PET-MAD-S 1.6 (machine-learned potential) gives a (010)-oriented monoclinic SnPb2MgSe4 surface [C2/m] (t_film = 10.4 Å) a surface energy γ of 0.43 J/m^2.
N12 gives the (100) surface of Ag2CdGeS4 [I-42m] (13.9 Å film) (remark: doubtful: it includes the strain energy of another functional's geometry) a surface energy γ of 0.54 J/m^2.
hybrid DFT (HSE06) gives a (11-20)-oriented NiAs-type ScTe surface (t_film = 18.2 Å) (remark: doubtful: it includes the strain energy of another functional's geometry) a surface energy γ of 0.72 J/m^2.
optB88-vdW predicts that a (010)-oriented monoclinic InRbP surface [C2/m] (t_film = 10.4 Å) (remark: doubtful: it includes the strain energy of another functional's geometry) has a surface energy γ of 0.59 J/m^2.
SevenNet-l3i5 (machine-learned potential) predicts that a (11-20)-oriented rhombohedral ordered Mg0.25Hg0.5Zn0.25S surface [R3m] (t_film = 6.0 Å) has a surface energy γ of 0.31 J/m^2.
DFT-PBEsol gives the (110) surface of Zr5RuCo4 [P4/mmm] (4.5 Å film) a surface energy γ of 1.69 J/m^2.
MS-B86bl predicts that a (110)-oriented orthorhombic Nb2CN surface [Cmc21] (t_film = 12.4 Å) (remark: doubtful: it includes the strain energy of another functional's geometry) has a surface energy γ of 2.48 J/m^2.
HSE12s gives a (110)-oriented tetragonal AlRuMo surface [I4mm] (t_film = 4.2 Å) (remark: doubtful: it includes the strain energy of another functional's geometry) a surface energy γ of 2.75 J/m^2.
r²SCAN+SOC gives a (11-20)-oriented trigonal ZnIr3Sc2 surface [P-3m1] (t_film = 13.3 Å) a surface energy γ of 2.07 J/m^2.
DFT-PBEsol predicts that a (111)-oriented cubic GaIn8Pt3 surface [Pm-3m] (t_film = 3.7 Å) has a surface energy γ of 0.77 J/m^2.
MEAM (force field) predicts that a (11-20)-oriented rhombohedral Ni2FeMn surface [R3m] (t_film = 3.7 Å) has a surface energy γ of 1.93 J/m^2.
PET-OMAD-S (machine-learned potential) predicts that the (100) surface of ZrIrPtZn [I-4m2] (8.2 Å film) has a surface energy γ of 2.08 J/m^2.
HSE03 predicts that a (101)-oriented tetragonal CoLaSb2 surface [P4/nmm] (t_film = 11.9 Å) (remark: doubtful: it includes the strain energy of another functional's geometry) has a surface energy γ of 0.76 J/m^2.
DFT (r2SCAN) gives the (0001) surface of TiW3 [R-3m] (4.6 Å film) a surface energy γ of 3.48 J/m^2.
DFT (LDA) gives a (100)-oriented tetragonal Ni2RhIr surface [I-4m2] (t_film = 7.2 Å) (remark: doubtful: it includes the strain energy of another functional's geometry) a surface energy γ of 3.04 J/m^2.
EAM (force field) predicts that a (100)-oriented tetragonal Pd3Pt surface [I4/mmm] (t_film = 3.9 Å) has a surface energy γ of 1.87 J/m^2.
hybrid DFT (HSE06) gives a (100)-oriented tetragonal PtBaSi3 surface [I4mm] (t_film = 8.8 Å) (remark: doubtful: it includes the strain energy of another functional's geometry) a surface energy γ of 0.89 J/m^2.
DFT-PBEsol predicts that the (100) surface of PtCu3Zn [C2/m] (8.2 Å film) has a surface energy γ of 1.61 J/m^2.
DFT (r2SCAN) predicts that a (11-20)-oriented rhombohedral Sc2SbTe surface [R-3m] (t_film = 4.1 Å) has a surface energy γ of 0.79 J/m^2.
PET-MAD-S 1.6 (machine-learned potential) gives a (100)-oriented tetragonal TaTiSi surface [P4/nmm] (t_film = 10.7 Å) a surface energy γ of 2.43 J/m^2.
HISS predicts that a (010)-oriented orthorhombic CaBa2F6 surface [Immm] (t_film = 11.9 Å) (remark: doubtful: it includes the strain energy of another functional's geometry) has a surface energy γ of 1.27 J/m^2.
r²SCAN+SOC predicts that a (110)-oriented tetragonal Pd4Fe surface [I4/m] (t_film = 4.3 Å) (remark: doubtful: it includes the strain energy of another functional's geometry) has a surface energy γ of 1.91 J/m^2.
hybrid DFT (HSE06) predicts that a (11-20)-oriented rhombohedral AlCrF6 surface [R-3] (t_film = 9.9 Å) has a surface energy γ of 0.93 J/m^2.
DFT-PBEsol predicts that a (010)-oriented orthorhombic ZnHf5 surface [Cmmm] (t_film = 6.5 Å) has a surface energy γ of 2.15 J/m^2.
r²SCAN+rVV10 predicts that a (110)-oriented Sr2PbO4-type SnCd2O4 surface (t_film = 9.7 Å) has a surface energy γ of 1.52 J/m^2.
PET-OMat-S (machine-learned potential) predicts that a (001)-oriented monoclinic ZnNaKO2 surface [C2/c] (t_film = 8.9 Å) has a surface energy γ of 0.40 J/m^2.
r²SCAN+D3(BJ) gives a (100)-oriented tetragonal Y2Ge3N4O3 surface [P-421m] (t_film = 11.7 Å) a surface energy γ of 2.18 J/m^2.
DFT-PBEsol predicts that a (010)-oriented monoclinic Zn4Pd3Mg2 surface [C2/m] (t_film = 5.9 Å) has a surface energy γ of 1.36 J/m^2.
DFT (LDA) gives a (100)-oriented monoclinic SrSeO3 surface [P21/m] (t_film = 16.9 Å) (remark: doubtful: it includes the strain energy of another functional's geometry) a surface energy γ of 0.73 J/m^2.
DFT (r2SCAN) predicts that a (100)-oriented monoclinic NiNb2Ge2 surface [C2/m] (t_film = 4.3 Å) has a surface energy γ of 1.82 J/m^2.
MS0 predicts that a (010)-oriented monoclinic HgCu2SiS3Se surface [Cm] (t_film = 15.5 Å) (remark: doubtful: it includes the strain energy of another functional's geometry) has a surface energy γ of 0.38 J/m^2.
hybrid DFT (HSE06) predicts that a (10-10)-oriented hexagonal Hf2Se surface [P63/mmc] (t_film = 11.8 Å) (remark: doubtful: it includes the strain energy of another functional's geometry) has a surface energy γ of 2.27 J/m^2.